Computed values

We ran r2SCAN on Ni2PtGa [P4/mmm] and found that its 3d-projected local density of states at the Fermi level per eV per nickel atom is 0.56, its 5d-projected local density of states at the Fermi level per eV per platinum atom is 0.24, its 4s-projected local density of states at the Fermi level per eV per gallium atom is 0.14 and its 4p-projected local density of states at the Fermi level per eV per gallium atom is 0.16.